Calculated properties

Rh2Si [Pnma, orthorhombic], off-stoichiometric, +0.2 at.% Rh by PBEsol + transition-state theory with r²SCAN vibrations (remark: the same calculation in r2SCAN missed its lab check on diffusion in compounds; a lower path may exist) → activation energy for net-transport (not tracer) diffusion of Rh along the a axis at 300 °C 3.72 eV, lg D of Rh parallel to a at 100 °C, mass-transport diffusivity rather than tracer diffusivity, D in cm² s⁻¹ -49.4, lg D of Rh parallel to a at 300 °C, mass-transport diffusivity rather than tracer diffusivity, D in cm² s⁻¹ -32.6, lg D of Rh parallel to a at 400 °C, mass-transport diffusivity rather than tracer diffusivity, D in cm² s⁻¹ -27.7
RhSi (rhodium silicide) [Pnma, orthorhombic], off-stoichiometric, +0.2 at.% Rh by RPBE + transition-state theory with r²SCAN vibrations (remark: the same calculation in r2SCAN missed its lab check on diffusion in compounds; a lower path may exist) → E_a of Rh net-transport diffusivity (not tracer) at 300 °C, ∥ c 1.37 eV, log₁₀ of the c-axis Rh diffusivity for net mass transport (not the tracer diffusivity) in cm²/s at 100 °C -24.6, log₁₀ of the c-axis Rh diffusivity for net mass transport (not the tracer diffusivity) in cm²/s at 300 °C -18.1, log₁₀ of the c-axis Rh diffusivity for net mass transport (not the tracer diffusivity) in cm²/s at 400 °C -16.3